First-principles data

crystal, system, functional, remark, result
Pm-3n V3Sb(111) on Fd-3m Ge(111), -, r²SCAN+rVV10 with HSE06 band edges, this method failed a lab check: a barrier's change between two metals on one substrate, electron barrier 0.81 eV; hole barrier -0.14 eV
film of hexagonal CdS(10-10) on cubic KMgF3(100), -, r²SCAN+rVV10, -, work of separation 0.39 J/m²; shortest distance across 2.32 Å; interface dipole 0.68 eV
P42/nmc ZrO2(100) on I-42d CuAlS2(110), -, r²SCAN+rVV10 with HSE06 band edges, -, valence offset (film less substrate) -3.46 eV; conduction offset (film less substrate) -0.90 eV
Ti(11-20) contact to 1L GaSe, -, r²SCAN+rVV10, the sheet didn't stay whole, unrelaxed work of separation 4.784 J/m²; spacing 1.741 Å; work function of the contact 3.253 eV; change of vacuum level on adding the sheet 1.769 eV
YGa2 on GaN(0001), -, r²SCAN with HSE06 band edges, this method failed its lab check, electron barrier 1.08 eV; hole barrier 2.07 eV
"Al0.9375Ga0.0625As0.75Sb0.25/In0.375Ga0.625As0.5625Sb0.4375 interface, (001) orientation, at the in-plane lattice constant of InP", -, HSE06 + spin-orbit coupling, -, electron barrier from the first layer into the second -0.432 eV; hole barrier from the first layer into the second -0.651 eV; calculated first layer's gap 1.506 eV; calculated second layer's gap 0.423 eV
RhSb/Ge(110) stack, -, r²SCAN with HSE06 band edges, this method failed its lab check, electron barrier 0.68 eV; hole barrier -0.03 eV
Os(0001) on BeO(11−20) (wurtzite structure), -, r²SCAN+rVV10, -, spacing 2.21 Å
V3Pd/Si(110) stack, -, DFT-r2SCAN, -, interface energy -0.11 J/m²
C_Si at the B-type CoSi2/Si(111) interface, 1.95×10¹⁴ cm⁻², DFT-r2SCAN, another sort of site lies lower; a nearly equal site gives another shift; a lone dopant may differ; an idealized interface; this method failed its lab check, shift of the electron barrier (doped less clean) -0.07 eV
Cu3Au(111) on top of Li2CO3(001), -, r²SCAN+rVV10, this method failed a lab check: a work of adhesion's change between two substrates, work of separation 0.42 J/m²; work of adhesion (at most twice the metal's surface energy) 0.42 J/m²; contact angle 138 degrees
SrVO3/AlGaN2(0001) stack, -, DFT-r2SCAN, -, interface energy -0.86 J/m²
film of hexagonal Ti2AlC(0001) on monoclinic HfZrO4(001) [ferroelectric hafnia (100)], -, r²SCAN+rVV10, -, shortest distance across 2.03 Å; interface dipole 1.03 eV
film of orthorhombic LaYO3(110) on loellingite FeAs2(001), -, r²SCAN+rVV10, -, work of separation 1.56 J/m²; shortest distance across 1.83 Å; interface dipole -2.61 eV
film of amorphous Hf0.8Al0.2O1.9 on 1L MoTe2, -, DFT-r2SCAN, a learned potential made the glass; this method failed its lab check, insulator density 7.823 g/cm³; insulator's optical permittivity 3.777
Al(001) on top of Si2N2O(110), -, r²SCAN+rVV10, -, spacing 2.16 Å